Computed values

At the WC level, monoclinic Ba3Sc2Bi4 [C2/m] (ε_biax = +1.5% in the (100) plane, all other strains zero) shows a CBM effective mass of 1.11 mₑ. At the PBEsol level, Cd2Zn2Se3Te [C2] (+0.5% biaxial strain in the (001) plane) shows a mean atomic volume of 26.6 Å3/atom. At the bond-order (force field) level, wurtzite CdSe [P63mc] (+2.25% shear, axes [0001] and [11-20]) shows an elastic strain energy of 0.741 meV/atom and a shear stress τ of 0.411 GPa. According to r2SCAN, Ge6SiC [P3m1] (-3.6% biaxial strain in the (0001) plane) has a cell parameter a of 3.676 angstrom, a unit-cell parameter c of 12.71 angstrom, a crystal density of 5.311 g/cm3, a mean NN distance of 2.227 angstrom, a shortest bond length from C to its first coordination sphere of 1.988 angstrom and a distance from carbon to the furthest atom in its first coordination sphere of 1.988 angstrom. According to PBEsol, orthorhombic RuBi2 [Pnnm] has a ΔEf of 0.10 eV/atom. According to PET-OMat-S+D3(BJ) (machine-learned potential), monoclinic InGaCl6 [C2] has a K0 of 17 GPa. According to HSE06, trigonal Ba3SrFe2Se9 [P3m1] (remark: not the ground state) has a D(E) averaged from about 0.4 eV below to about 0.4 eV above EF of 0.280 states/eV per atom and a highest spin magnetic moment among all atomic sites of 3.583 μB. According to PBEsol, PbAl2O4 [P21/m] has a CBM effective mass of 0.87 mₑ.